First-principles data

compound & symmetry & functional & ΔE$_f$ [eV atom⁻¹] \\
\hline
defect chalcopyrite cadmium aluminum selenide & - & DFT-HSE06 & -0.96 \\
B6O & R-3m & r²SCAN+rVV10 & -0.76 \\